Computed values

The (110) antiphase boundary in ZnSe (F4̄3m, cubic) (after sliding sideways from the ideal structure, under 3% tensile strain along the plane's normal, counting the work against that constant stress) was studied in LDA on r2SCAN geometries (remark: not checked against measurements), where its fault energy equals 1774 mJ/m².

The IDB* configuration of the (101̄0) inversion domain boundary in AlN (P6₃mc, hexagonal) (with 10×10²⁰ free holes per cm³) was studied in LDA on r2SCAN geometries (remark: not checked against measurements), where its fault energy equals 254 mJ/m².

The IDB* configuration of the (112̄0) inversion domain boundary in SiC (P6₃mc, hexagonal) was studied in HSE06 on r2SCAN geometries (remark: not checked against measurements), where its fault energy equals 540 mJ/m².

Within PBEsol on r2SCAN geometries, the intrinsic I_2 fault on the (0001) plane in InN (P6₃mc, hexagonal) (under 2% compressive biaxial strain in the plane) (remark: not checked against measurements) is found to have a fault energy of 53.0 mJ/m².

The intrinsic I_2 fault on the (0001) plane in GaP (P6₃mc, hexagonal) was studied in HSE06 on r2SCAN geometries, where its fault energy equals -44.0 mJ/m².

The coherent twin boundary on (111) in GaAs (F-43m) (a rotation twin, with 10×10²⁰ free holes per cm³) was studied in r²SCAN (remark: not checked against measurements), where its fault energy equals 24.6 mJ/m².

Within LDA on r2SCAN geometries, the intrinsic stacking fault (ISF) on (111) in GaN (F4̄3m, cubic) is found to have a fault energy of -42.8 mJ/m².

The (111) coherent twin boundary in GaSb (F4̄3m, cubic) (a rotation twin, with 10×10²⁰ free holes per cm³) was studied in PBEsol on r2SCAN geometries (remark: not checked against measurements), where its fault energy equals 20.6 mJ/m².

Within RPBE on r2SCAN geometries, the (0001) SF in TaSi₂ (P6₂22, hexagonal) (with a shift of 1/6[2-1-10]) (remark: the same calculation in r2SCAN missed its lab check) is found to have a fault energy of 327 mJ/m².

Within HSE06 on r2SCAN geometries, the (111) coherent twin boundary in CdTe (F4̄3m, cubic) (a rotation twin, under 2% tensile biaxial strain in the plane) (remark: not checked against measurements) is found to have a fault energy of 5.4 mJ/m².

The intrinsic stacking fault (ISF) on (111) in InP (F4̄3m, cubic) (with 2×10²⁰ free holes per cm³) was studied in HSE06 on r2SCAN geometries (remark: not checked against measurements), where its fault energy equals 17.0 mJ/m².

The intrinsic stacking fault on (111) in AlAs (F-43m) (with 2×10²⁰ free holes per cm³) was studied in LDA on r2SCAN geometries (remark: not checked against measurements), where its fault energy equals 18.5 mJ/m².

Within r²SCAN, the (111) intrinsic stacking fault in a zinc-blende In₀.₇₅Al₀.₂₅P random alloy (without segregation) (remark: this method missed its lab check) is found to have a fault energy of 19.0 mJ/m².

The antiphase boundary on (111) in Al3Sc (Pm-3m) (with a shift of 1/2[1-10]) was studied in RPBE on r2SCAN geometries (remark: the same calculation in r2SCAN missed its lab check), where its fault energy equals 487 mJ/m².

Within r²SCAN, the three-layer twin on (111) in Pt (Fm3̄m, cubic) (both faces together) (remark: not checked against measurements) is found to have a fault energy of 327 mJ/m² and a fault energy before relaxation of 346 mJ/m².

Within RPBE on r2SCAN geometries, the extrinsic stacking fault (ESF) on (0001) in Hf (P6₃/mmc, hexagonal) (remark: not checked against measurements) is found to have a fault energy of 417 mJ/m².

The (112) antiphase boundary in AlP (F4̄3m, cubic) (after sliding sideways from the ideal structure, mean of two inequivalent boundaries) was studied in LDA on r2SCAN geometries (remark: not checked against measurements; the two boundaries charge each other, so it depends on their spacing), where its fault energy equals 1324 mJ/m².

The intrinsic I_2 fault on the (0001) plane in CdS (P6₃mc, hexagonal) was studied in HSE06 on r2SCAN geometries, where its fault energy equals 12.0 mJ/m².

The three-layer twin on (111) in BN (F4̄3m, cubic) (both faces together) was studied in LDA on r2SCAN geometries (remark: not checked against measurements), where its fault energy equals 167 mJ/m².

Within r²SCAN, the (111) intrinsic stacking fault in a random fcc Cu₀.₇₅Au₀.₂₅ alloy (without segregation) (remark: this method missed its lab check) is found to have a fault energy of 44.4 mJ/m².

Within PBEsol on r2SCAN geometries, the (111) superlattice extrinsic stacking fault in Pt₃Ti (Pm3̄m, cubic) (with a shift of 1/3[-1-12] on each of two neighbouring planes) (remark: the same calculation in r2SCAN missed its lab check) is found to have a fault energy of -76.3 mJ/m².

Within LDA on r2SCAN geometries, the intrinsic I_2 fault on the (0001) plane in Cd (P6₃/mmc, hexagonal) (remark: not checked against measurements) is found to have a fault energy of 75.7 mJ/m².

Within RPBE on r2SCAN geometries, the coherent twin boundary through the anions on (111) in ZrC (Fm-3m) (remark: not checked against measurements) is found to have a fault energy of 1771 mJ/m².

Within r²SCAN, the three-layer twin on (111) in Rh (Fm3̄m, cubic) (both faces together) (remark: not checked against measurements) is found to have a fault energy of 232 mJ/m² and a fault energy before relaxation of 238 mJ/m².

The intrinsic stacking fault (ISF) on (111) in Ru (Fm3̄m, cubic) was studied in RPBE on r2SCAN geometries, where its fault energy equals -535 mJ/m².

The four-layer hexagonal inclusion on (111) in CdSe (F4̄3m, cubic) (both faces together) was studied in PBEsol on r2SCAN geometries (remark: not checked against measurements), where its fault energy equals 6.6 mJ/m².

The (111) coherent twin boundary in Al (Fm3̄m, cubic) (under 2% tensile biaxial strain in the plane) was studied in LDA on r2SCAN geometries (remark: not checked against measurements), where its fault energy equals 62.8 mJ/m².

Within HSE06 on r2SCAN geometries, the (111) coherent twin boundary in Si (Fd3̄m, cubic) (with 10×10²⁰ free holes per cm³) (remark: not checked against measurements; the cell has little or no gap) is found to have a fault energy of 15.4 mJ/m².

Within HSE06 on r2SCAN geometries, the shifted (110) antiphase boundary in InSb (F4̄3m, cubic) (after sliding sideways from the ideal structure) (remark: not checked against measurements; the cell has little or no gap) is found to have a fault energy of 410 mJ/m².

Within HSE06 on r2SCAN geometries, the antiphase boundary on (110) in BAs (F-43m) (after sliding sideways from the ideal structure, under 3% tensile strain along the plane's normal, counting the work against that constant stress) (remark: not checked against measurements) is found to have a fault energy of 327 mJ/m².

Within r²SCAN, the (110) SF in WSi₂ (I4/mmm, tetragonal) (with a shift of 1/4[1-11]) (remark: this method missed its lab check) is found to have a fault energy of 518 mJ/m².

The (111) coherent twin boundary in Ge (Fd3̄m, cubic) (under 2% compressive biaxial strain in the plane) was studied in r²SCAN (remark: not checked against measurements), where its fault energy equals 25.3 mJ/m².